When In3AgAs2Se2 (P-4m2, #115) is calculated with HSE06, the calculated lowest direct bandgap is 0.49 eV and the calculated band-gap energy (incl. SOC) is 0.40 eV.
When V5C2 (C2/m, #12) is calculated with r²SCAN, the mean atomic volume is 11.3 Å3/atom.
When Ru2SrBa3O9 (11-2) (C2/c, #15) is calculated with r2SCAN+rVV10 (remark: perhaps lowered by a distortion), the surface energy per unit area is 1.15 J/m².
When GdNiGa4 (Cmcm) is calculated with r²SCAN, the maximum local moment m_max is 7.07 μ_B, the magnetic polarization J is 0.00 T, the spin polarization ratio at the Fermi energy (absolute value) is 0.00 % and the energy gain of the FM state over the most stable alternative spin configuration is -11 meV per magnetic atom.
When Ba6Al2O8(O2) (I4/m) is calculated with HSE06, the n-type Fermi surface complexity factor Nv*K* from HSE06 is 2.2, the smallest principal electron effective mass (HSE06) is 0.68 m_e, the largest principal electron effective mass (HSE06) is 2.00 m_e, the HSE06 minimum direct CB1–CB2 splitting near the CBM is 1.86 eV, the assured HSE06 conduction-band complexity factor is 2.2 and the assured m*_DOS,e (HSE06) is 2.03 m_e.
When InCu2Sc2 (P4/mbm, #127) is calculated with r²SCAN, the mean atomic volume is 17.9 Å3/atom.
We ran r²SCAN on Hf7AgSrO16 (P1, #1) and found that its D_calc is 9.01 g/cm^3, its ΔE vs. competing phases is 59 meV per atom and its cohesive energy Ec is 7.21 eV per atom.
We ran HSEsol on BiAl8In3Sb12 (P1, #1) and found that its mean atomic volume is 30.9 Å3/atom.
We ran r2SCAN+U on ordered Ba0.8Ca0.2TiO3 (P4/mmm, #123) and found that its E_form is -3.40 eV per atom.
We ran HSEsol on CdIn2Br4 (Pbam) and found that its calculated lowest direct bandgap is 2.51 eV, its calculated band-gap energy (incl. SOC) is 2.48 eV, its D_calc is 4.90 g/cm^3 and its ΔE vs. competing phases is 15 meV per atom.
We ran r2SCAN+rVV10 on PdBr (R-3m, #166) and found that its E_form is -0.27 eV per atom.
When a neutral S vacancy defect (Vac(S)) in BiLaS3 (Pnma, #62) is calculated with r2SCAN+rVV10, the change in net magnetic moment per vacancy is 0.00 μ_B.
When FeHgMg14Si8O32 (P-1, #2) is calculated with r2SCANh, the E_form is -2.93 eV per atom.
We ran r2SCAN+rVV10 on cinnabar-type mercury selenide and found that its E_form is -0.25 eV per atom. Experimentally, HgSe (sphalerite, F-43m) has a formation enthalpy of -58.6 kJ/mol.
We ran r2SCAN+U on V3SrO7 (Pmmn, #59) and found that its maximum local moment m_max is 0.71 μ_B, its magnetic polarization J is 0.00 T and its energy gain of the FM state over the most stable alternative spin configuration is -3 meV per magnetic atom.
We ran r²SCAN on Pd5Se (10-1) (C2/m, #12) and found that its surface energy per unit area is 0.98 J/m².